1. Si(111) terminated with 2/3 H and 1/3 Br under +1% strain: DFT (PBEsol) ΔE of the grafting reaction -0.255 eV per site
2. H on diamond (111) at +3% strain: DFT (PBEsol) ΔE of the grafting reaction 0.000 eV per site